Compound  Case  Functional  Remark  Number of contacts from film O to electrode Ni, normalized by interface area [per nm²]  Shortest contact distance between film O and electrode Ni atoms [Å]  Mean contact distance between the film's oxygen and the electrode's nickel atoms [Å]  Number of contacts from film Hf to electrode Ni, normalized by interface area [per nm²]  Shortest contact distance between film Hf and electrode Ni atoms [Å]  Mean contact distance between the film's hafnium and the electrode's nickel atoms [Å]
polar orthorhombic HfO2(111) thin film (space group Pca2_1) with nickel (111) top and bottom electrodes shorted together  6 cation planes thick, fcc Ni strained to fit the film, abrupt single-domain model, polarization counted from cubic fluorite, at the interface that the polarization points away from  r²SCAN+rVV10  not checked against measurements  13.4  1.94  2.04  31.2  2.88  3.19